Calculated properties

β-Si3N4 in P63/m, substitutional aluminum impurity at the silicon site paired with a substitutional carbon impurity at the silicon site, charge 0, spin 1/2, about C1 symmetry, nucleus: N with 2 Si at 1.72 Å, with the most spin; r²SCAN on HSE06 geometries (remark: in a test radical the isotropic part was over 25% off the all-electron value); isotropic ¹⁴N hyperfine coupling a: 46.3 MHz; axial ¹⁴N hyperfine coupling b (A∥ = a + 2b): 35.4 MHz